Simulation summary

## Mo/Rh(111) (single adatom, B step, triangular microfacet)
GGA-PBEsol results
remark: the same calculation in r2SCAN+rVV10 missed its lab check on metal adatoms; the adatom is metastable, as it's lower once it enters or rearranges the surface
adsorption energy of the adatom attached to the step from the lower terrace, free-atom reference (negative = bound): -6.625 eV